Calculated properties

ZrInSeS (R3m), (11-20) facet, 3.6 Å thick layer by PBEsol → E_vac − EF 4.45 eV